{"compound": "trigonal GaGeS₃", "space_group": "P-31m, trigonal", "method": "HSE06+D3(BJ)", "theoretical Eg (direct) [eV]": 2.760}
{"compound": "tetragonal Cs₂TeO₂F₄", "space_group": "I4/mmm, tetragonal", "method": "B3PW91", "theoretical Eg (direct) [eV]": 5.616}